## ordered RuOI0.5Br1.5 (P1, triclinic)
rVV10 results
remark: doubtful: it relaxed to a cell whose proportions differ from the given one's by over 8%
mean atomic volume: 22 Å³/atom

## Mg5ZnTe6 (P31m, trigonal)
DFT-PBEsol results
mean atomic volume: 32 Å³/atom

## Mo2SnN (P63/mmc)
r2SCAN+SOC results
mean atomic volume: 15 Å³/atom

## La2AgSn (Fm-3m, cubic)
PET-OMat-S (machine-learned potential) results
mean atomic volume: 30 Å³/atom